Computed values

Calculations on a slab model of the orthorhombic Pca21 HfO2 (001) surface (free-standing, 8 cation layers) (spontaneous polarization along c, (1×2) supercell, 1 O²⁻/52 Å² shifted from the − face to the + face) with r2SCAN on r2SCAN+rVV10 geometries (remark: not checked against measurements) yield a surface energy (mean of both faces) of 2.09 J/m2, an energy relative to the bulk monoclinic (P21/c) phase of 489.1 meV per cation, an energy of the crystal that it was cut from relative to the bulk monoclinic (P21/c) phase of 61.7 meV per cation and a vacuum level at the polarization's positive face minus that at its negative face of -0.01 eV.

Calculations on a slab model of the orthorhombic Pca21 Hf0.5Zr0.5O2 (011) surface (free-standing, 12 cation layers) (adsorbed OH⁻/H⁺ pairs at 1 per 37 Å² (anion on the positive face, cation on the negative), alternately stacked Hf and Zr planes, polar direction parallel to c) with PBEsol on r2SCAN+rVV10 geometries (remark: not checked against measurements) yield a surface energy (mean of both faces, relative to the crystal and free H2O at 0 K) of 1.09 J/m2, an energy relative to the bulk monoclinic (P21/c) phase and free H2O at 0 K of 267.9 meV per cation and an energy of the crystal that it was cut from relative to the bulk monoclinic (P21/c) phase of 55.2 meV per cation.

Calculations on a free-standing (111) slab of monoclinic (P21/c) ZrO2 with 5 cation layers (pristine surfaces, ε_biaxial = +1.5%) with PBEsol on r2SCAN+rVV10 geometries (remark: not checked against measurements) yield a surface energy (mean of both faces, relative to the equally strained crystal) of 1.33 J/m2, an energy relative to the bulk monoclinic (P21/c) phase without strain of 439.7 meV per cation, an energy of the equally strained crystal that it was cut from relative to the bulk monoclinic (P21/c) phase without strain of 16.3 meV per cation and a magnitude of the difference between its faces' vacuum levels of 0.00 eV.

Calculations on the (557) facet of cubic rhodium (Rh) (Fm-3m) (miscut from (111), without reconstruction) with DFT-PBEsol (remark: not checked against measurements) yield a surface energy of 2.67 J/m2.

Calculations on an unsupported ultrathin film of alpha-phase Ga2O3 (corundum, R-3c) consisting of 8 cation layers parallel to (0001) (5.0 x 5.0 x 13.4 Å reference cell for hkl, uncovered surfaces) with PBEsol on r2SCAN+rVV10 geometries (remark: not checked against measurements) yield a surface energy (mean of both faces) of 1.11 J/m2, an energy relative to the bulk β (C2/m) phase of 211.5 meV per cation, an energy of the crystal that it was cut from relative to the bulk β (C2/m) phase of 24.7 meV per cation and a magnitude of the difference between its faces' vacuum levels of 0.00 eV.

With HSE06 on r2SCAN+rVV10 geometries, we obtain for a free-standing (112)-oriented anatase TiO2 film (I41/amd, 6 cation layers thick) (after in-plane lattice relaxation, areas referred to the as-cut slab, bare surfaces) (remark: not checked against measurements) a surface energy (mean of both faces) of 0.87 J/m2 and a magnitude of the difference between its faces' vacuum levels of 0.00 eV.